With HSE, we obtain for K3Au3As2 (No. 166) a computed E_g (direct) of 1.39 eV.